Simulation summary

Task: estimate the r2SCAN on HSE06 geometries result for a B-for-Ga substitution next to a Be-for-Ga substitution (B_Ga–Be_Ga) in GaN (charge 0, spin 1/2, about Cs symmetry, nucleus: Ga with 4 N at 1.95 Å, 4.5 Å from the atom with the most spin, mean of 2 alike).
Answer: quadrupole coupling eQVzz/h of ⁶⁹Ga 1.91 MHz and net spin on the atom (in its Voronoi cell) 0.000 electrons

Q: What does r2SCAN on HSE06 geometries give for a S-for-O substitution next to a vacancy on the Ga sublattice (S_O–V_Ga) in beta-Ga2O3 (No. 12) (charge 0, spin 1/2, on the Ga site with 4 O at a mean 1.84 Å and the O site with 3 Ga at a mean 1.87 Å, about C1 symmetry, nucleus: Ga with 6 O at 1.93 to 2.05 Å, 3.08 Å from the atom with the most spin) (remark: a lower, rearranged state exists)?
A: The quadrupole coupling eQVzz/h of ⁶⁹Ga is 13.3 MHz and the net spin on the atom (in its Voronoi cell) is 0.004 electrons.

Q: What does r2SCAN on HSE06 geometries give for a Ga-for-Al substitution next to a vacancy on the Al sublattice (Ga_Al–V_Al) in θ-Al2O3 (charge -2, spin 1/2, on the Al site with 4 O at a mean 1.77 Å and the Al site with 4 O at a mean 1.77 Å, about C1 symmetry, nucleus: Ga with 4 O at 1.82 to 1.88 Å, part of the defect, 6.04 Å from the atom with the most spin)?
A: The quadrupole coupling eQVzz/h of ⁶⁹Ga is 20.1 MHz and the net spin on the atom (in its Voronoi cell) is 0.000 electrons.